First-principles data

| formula | system | method | remark | result |
|---|---|---|---|---|
| slab model of the tetragonal Hf<sub>0.5</sub>Zr<sub>0.5</sub>O<sub>2</sub> (110) surface (P42/nmc, free-standing, 6 cation layers) | indices defined for lattice constants 3.6, 3.6, 5.2 Å, hafnium and zirconium occupying alternate planes, double-sided adsorption with 2 HF per side in a 26 Å² cell | LDA on r2SCAN+rVV10 geometries | not checked against measurements; the bare film is only metastable; it may have no barrier to the lower form; only metastable | reaction energy per HF taken up by the bare film (negative if exothermic) -2.802 eV |
| a free-standing (010) film of 6 cation layers cut from antipolar orthorhombic (Pbca) HfO2 | indexed on a 10.0 × 5.2 × 5.0 Å cell, with 5 H2O taken up on each face per 50 Å² cell | one-shot HSE06 on r2SCAN+rVV10 orbitals and geometries | the same calculation in r2SCAN+rVV10 missed its lab check; the bare film is only metastable | reaction energy per H<sub>2</sub>O taken up by the bare film (negative if exothermic) -1.191 eV |